Sc5PSe4 (space group I4/m) (-1.6% uniaxial strain parallel to [100]) was studied in PBEsol, where its average volume per atom equals 19 A^3/atom.